Simulation summary

MS2 predicts that 1T-TiSe2 [P-3m1] (+1.5% uniaxial strain along [1-100], other dimensions held) has a reflectance at 589 nm of 39.56 %, a refractive index at a wavelength of 589 nm of 2.060, an imaginary refractive index (589 nm) of 2.066, a refractive index at a wavelength of 193 nm of 1.002 and an imaginary refractive index (193 nm) of 1.556. Measurements on unstrained TiSe2 (P-3m1) find a refractive index of 5.92. PBEsol gives Hg3BiI3 [Pm] (-3% uniaxial strain along [010]) a reflectance at 589 nm of 35.28 %, a refractive index at a wavelength of 589 nm of 3.273, an imaginary refractive index (589 nm) of 1.404, a refractive index at a wavelength of 193 nm of 1.461 and an imaginary refractive index (193 nm) of 1.712. PBEsol predicts that 18R-ZnS [R3m] has a reflectance at 589 nm of 22.51 %, a refractive index at a wavelength of 589 nm of 2.805, a refractive index at a wavelength of 193 nm of 2.319 and an imaginary refractive index (193 nm) of 2.228. Measurements on ZnS (phase not stated) find a refractive index of 2.35 (at 589 nm, 293 K). PBEsol predicts that Y2FeC [Immm] (spins ferromagnetic) has a reflectance at 589 nm of 43.92 %, a refractive index at a wavelength of 589 nm of 2.038, an imaginary refractive index (589 nm) of 2.304, a refractive index at a wavelength of 193 nm of 1.469 and an imaginary refractive index (193 nm) of 1.416.